First-principles data

formula, space group, case, method, remark, on-site spring constant k_min of nickel in the most compliant direction [eV/Å²], middle eigenvalue of the on-site force-constant matrix of Ni [eV/Å²], on-site force constant of Ni along the stiffest direction [eV/Å²]
zinc-blende InP, F-43m, "interstitial Ni, charge +1, 1 unpaired electron", HSE, "its small supercell probably lowers the symmetry; from a small supercell, whose images affect the defect strongly", 1.3, 5.0, 6.8
c-indium sesquioxide, -, "nickel in an interstitial position, charge state +4", r²SCAN, -, 30.1, 32.9, 32.9